{"formula": "VS2", "sg": "P6_3/mmc", "xc": "DFT-LDA", "remark": "doubtful: it includes the strain energy of another functional's geometry", "E_form [eV atom⁻¹]": -1.08}
{"formula": "ScInAlN3", "sg": "C2/c", "xc": "DFT (PBE)", "E_form [eV atom⁻¹]": -0.80}